Crystal; Space group; Case; Method; Remark; ¹⁷O hyperfine coupling (A_xx + A_yy + A_zz)/3 [MHz]; Uniaxial hyperfine constant b of the oxygen-17 nucleus (A∥ = a + 2b) [MHz]
α-Al2O3; R-3c; Zn on Al's site next to a vacancy of O, charge 0, spin 1/2, about C1 symmetry, nucleus: O with 4 Al at 1.87 to 1.98 Å, 3.9 Å from the atom with the most spin; r²SCAN on HSE06 geometries; in a test radical the isotropic part was over 25% off the all-electron value; -24.9; -4.98